Computed values

Calculations on tetragonal potassium titanium molybdenum oxide (K2TiMoO6) in I4mm with DFT-r2SCAN yield a theoretical smallest direct gap of 1.37 eV.
With HSE06+D3, we obtain for AgAlP$_2$Se$_3$S$_3$ in P$\bar{3}$, trigonal (remark: relaxed again to a c axis 14% shorter than its try's) a HSE06 maximum zone-center phonon frequency without the non-analytical term correction of 567 1/cm, a HSE06 IR intensity ratio I$_{max}$/ΣI of 25 %, a HSE06 I$_{IR}$ of the most intense line of 741 km/mol per formula unit and a ΣI_IR/V (all modes, HSE06) of 14.10 km/mol per Å³.
With strained cells' levels (r2SCAN, without spin-orbit coupling), we obtain for Rb$_4$ZnGa$_{12}$Sb$_4$P$_6$ in I$\bar{4}$3m, cubic (temperature: 600, bands: hse06, carriers: electrons, doping: 19) an electron deformation potential of 2.3 eV.
With r2SCAN with the coupling to phonons, we obtain for ZrNb2C3 in P-3m1 a r2SCAN Sommerfeld coefficient of 7.38 mJ/(mol K²).